Computed values

pristine Co(0001), reaction C4H10O3P* + H2O → BuPO3H2 + OH* at a full inhibitor layer of butylphosphonic acid (bound by BuPO3H2 → PC4H10O3* + ½ H2; 5.4 per nm²), A = 1.47 nm² per cell by optB88-vdW//r2SCAN+rVV10 (remark: r2SCAN+rVV10 missed its lab check on layers' densities and losses; a lower path may exist; a structure isn't fully relaxed) → E_TS − E_IS, with the adsorbed state as initial state (IS) 0.93 eV, transition-state energy relative to the separated reactants 0.93 eV
bare Ru(0001), reaction SiC4H10* + SiC4H9* + H* → Si2C4H11* + C4H9* at a full inhibitor layer of butylsilane (bound by SiH3(nBu) → SiC4H10* + H2; 6.3 per nm²), 1.57 nm² cell by transition-state theory on optB88-vdW//r2SCAN+rVV10 (remark: r2SCAN+rVV10 missed its lab check on layers' densities and losses; with estimated vibrations) → E_a(forward, 250 °C) in the Arrhenius rate law 2.36 eV, decadic logarithm of the rate constant for the forward step in s⁻¹ at 250 °C -9.4, log10 of the gross forward rate per site in s⁻¹ at 250 °C, not corrected for the reverse reaction -9.4
amorphous Al2O3 with 7.2 OH per nm², reaction O-H* + MoO2(acac)2 → O-MoO2(acac)* + Hacac (MoO2(acac)2 = bis(acetylacetonato)dioxomolybdenum) at a full inhibitor layer of acetic acid (bound by AcOH + OH* → C2H3O2* + H2O; 5.4 per nm²), less one molecule per cell,, 1.11 nm² cell by ωB97M-V//r2SCAN+rVV10 (remark: not checked against measurements; one patch of a glass that a learned potential made; the inhibitors move aside, over an unknown barrier; the reference layer relaxed to a lower form; the slab has a lower form) → transition-state energy relative to the separated reactants 1.09 eV, E_TS − E_IS, with the adsorbed state as initial state (IS) 2.46 eV, reaction energy from the separated reactants to the adsorbed products 0.78 eV, overall reaction energy, separated reactants to separated products -0.21 eV
clean Co(0001) vs. amorphous SiO₂ with 4.1 OH/nm², initial uptake of bis(cyclopentadienyl)dimethylhafnium with no inhibitor, precursor gas at 10 Pa by transition-state theory on optB88-vdW//r2SCAN+rVV10 (no better than guessing on published processes) (remark: r2SCAN+rVV10 missed its lab check on sticking probabilities; first steps on ideal surfaces, not a film's selectivity; one patch of a glass that a learned potential made; the slab has a lower form; this approach missed its lab check on selectivity; uptake on Co(0001) may be too high) → log10 of the uptake rate ratio of Co(0001) to SiO₂ at 150 °C 0.0, log10 of the uptake rate ratio of Co(0001) to SiO₂ at 250 °C 0.0, log10 of the uptake rate ratio of Co(0001) to SiO₂ at 350 °C -0.2
bare Mo(110), reaction MoCl5 → MoCl4* + Cl* at a full inhibitor layer of hexanethiol (bound by HexSH → C6H13S* + ½ H2; 5.9 per nm²), 1.54 nm² cell by r2SCAN+rVV10 (remark: not checked against measurements; the inhibitors move aside, over an unknown barrier; the top may be a constrained point on the way into the layer) → transition-state energy relative to the separated reactants 0.69 eV
clean TiN(100) surface, reaction Mo(CO)6 → Mo(CO)5* + CO* at a full inhibitor layer of acetylacetone (enol) (bound by Hacac → C5H7O2* + ½ H2; 3.4 per nm²), 10 Pa gas pressure, 1.78 nm² cell by transition-state theory on rev-vdW-DF2//r2SCAN+rVV10 (remark: not checked against measurements; its electronic state is in doubt; the product can fall back, so it assumes a further step that takes 1 s; with estimated vibrations) → log10(net TOF / s⁻¹) at 150 °C, without competing reactions -30.2, log10(net TOF / s⁻¹) at 250 °C, without competing reactions -27.5, log10(net TOF / s⁻¹) at 350 °C, without competing reactions -25.6
Cl-terminated α-cristobalite SiO₂(101) (4.9 Cl/nm²), reaction MoCl5 → MoCl4(Cl)* + Cl* (in which the surface's Si-Cl bond parts, with what it took from the surface in brackets), A = 1.63 nm² per cell by r2SCAN+rVV10 → d_TS(Cl–Si) of the bond formed in the reaction 2.24 angstrom, Si–Cl separation at the saddle point for the bond that breaks 2.82 angstrom, lower bound on the imaginary frequency along the reaction coordinate at the transition state 122 cm⁻¹, ZPE correction to the transition-state energy, relative to the separated reactants 0.01 eV
pristine Cu(111), reaction Hf(NMe2)4 → Hf(NMe2)3* + NMe2* (Hf(NMe2)4 = tetrakis(dimethylamido)hafnium) at a full inhibitor layer of butanoic acid (bound by nPrCOOH → C4H7O2* + ½ H2; 6.1 per nm²), A = 1.48 nm² per cell by r2SCAN+rVV10 (remark: not checked against measurements; a lower path may exist; a structure isn't fully relaxed; from a constrained structure, not a true saddle; the inhibitors move aside, over an unknown barrier) → transition-state energy relative to the separated reactants 5.50 eV, E_TS − E_IS, with the adsorbed state as initial state (IS) 6.11 eV
pristine Pt(111), reaction Ru(acac)3 → Ru(acac)2* + acac* (Ru(acac)3 = tris(acetylacetonato)ruthenium), 10 Pa gas pressure, 1.67 nm² cell by transition-state theory on r2SCAN+rVV10 (remark: this method missed its lab check on sticking probabilities; a higher saddle may lie on the way; a structure isn't fully relaxed; its electronic state is in doubt; the adsorbed molecule has a nearly broken bond; the product can fall back, so it assumes a further step that takes 1 s; the saddle may be that of another motion) → log10(net TOF / s⁻¹) at 150 °C, without competing reactions -2.1, log10(net TOF / s⁻¹) at 250 °C, without competing reactions -1.7, log10(net TOF / s⁻¹) at 350 °C, without competing reactions -1.4, log10(net TOF / s⁻¹) at 450 °C, without competing reactions -1.2
wurtzite CoO(0001) with 5.7 bridging OH per nm² (a model of cobalt's native oxide), reaction O-H* + Ru(EtCp)2 → O-Ru(EtCp)* + EtCpH (Ru(EtCp)2 = bis(ethylcyclopentadienyl)ruthenium) at a full inhibitor layer of 3-hexyne (bound by hexyne + H* → C6H11*; 2.8 per nm²), 1.40 nm² cell, gas at 10 Pa by transition-state theory on HSE06-D3(BJ)//r2SCAN+rVV10 (remark: not checked against measurements; from a constrained structure, not a true saddle; with estimated vibrations) → base-10 logarithm of the unimolecular rate constant from the adsorbed state in s⁻¹ at 250 °C -61.7
a-HfO₂ (F coverage: 6.7 nm⁻²), reaction MoCl5 → MoCl4* + Cl* at a full inhibitor layer of (dimethylamino)trimethylsilane (bound by SiMe3(NMe2) + F* → C2H6N* + SiC3H9F; 2.5 per nm²), 10 Pa gas pressure, 1.19 nm² cell by transition-state theory on rev-vdW-DF2//r2SCAN+rVV10 (remark: not checked against measurements; one patch of a glass that a learned potential made; the slab has a lower form; with estimated vibrations) → base-10 logarithm of the unimolecular rate constant from the adsorbed state in s⁻¹ at 400 °C 4.4
pristine Rh(111), reaction [C4H9S]* + MoCl5 → Cl* + [C4H9S]MoCl4 at a full inhibitor layer of butanethiol (bound by BuSH → C4H9S* + ½ H2; 7.0 per nm²), less one molecule per cell,, 10 Pa gas pressure, 0.99 nm² cell by transition-state theory on rev-vdW-DF2//r2SCAN+rVV10 (remark: not checked against measurements; a higher saddle may lie on the way; a lower path may exist; each molecule is taken to wait as the bound ion; from a constrained structure, not a true saddle; its electronic state is in doubt; r2SCAN+rVV10's magnetism here may be an artefact; the adsorbed precursor is ionized, so this holds only at about one per cell; the reference layer relaxed to a lower form; the true top may be higher; with estimated vibrations) → base-10 logarithm of the unimolecular rate constant from the adsorbed state in s⁻¹ at 400 °C -17.2